DFT results

| Compound | Symmetry | Method | V/N [Å³/atom] |
|---|---|---|---|
| tetragonal Ir2PtNiAl4 | P4mm, tetragonal | MACE-MPA-0 (machine-learned potential) | 13.5 |
| tetragonal Sr2NiO3Cl | P4/nmm, tetragonal | PBEsol | 14.9 |
| monoclinic MnVB6 | Cm, monoclinic | HSEsol | 7.4 |
| HfZr2Pt2NiAl3 | Amm2 | r2SCAN | 17.0 |
| hexagonal SrPtZn | P-6m2, hexagonal | PBEsol | 22.9 |
| monoclinic Ga4B2N4AsP | Cm, monoclinic | SevenNet-0 (machine-learned potential) | 12.3 |
| Zr2VSe6 | C2/m | vdW-DF2 | 27.5 |
| tetragonal Cr8B3C | P422, tetragonal | PBEsol | 9.0 |
| monoclinic Y2Hf2N3 | C2/m, monoclinic | r2SCAN | 15.1 |
| cubic LaYNiCu | F-43m, cubic | PET-OMat-S (machine-learned potential) | 21.7 |
| orthorhombic Cd2HgS2Se | Cmc2_1, orthorhombic | mBEEF | 27.1 |
| Cd4MgZn3S2Te6 | Cm | PET-OMat-S (machine-learned potential) | 30.8 |
| tetragonal HfMoWO9 | P4mm, tetragonal | HSE06 | 14.9 |
| triclinic RbNbOI4 | P-1, triclinic | rev-vdW-DF2 | 33.0 |
| NaYTl2Cl6 | R-3 | PET-OMat-S (machine-learned potential) | 30.8 |
| triclinic Ta5Pd | P-1, triclinic | SevenNet-0 (machine-learned potential) | 17.9 |
| Sc3Fe2Cu | P4/mmm | PBEsol | 15.2 |
| In4Al4AsP5Sb2 | P1 | HSE06 | 25.2 |
| cubic CoCu2 | Fm-3m, cubic | EAM (force field) | 14.2 |
| cubic MgBeHg6S8 | F-43m, cubic | r2SCAN | 23.9 |
| orthorhombic SrAsF | Cmcm, orthorhombic | r2SCAN+D3(BJ) | 20.3 |
| MgZn3S2Te2 | Pmm2 | r2SCAN | 24.7 |
| monoclinic CoIrSb2P2 | Pc, monoclinic | PBEsol | 17.2 |
| hexagonal Ru5Pt | P-6m2, hexagonal | PBEsol | 13.6 |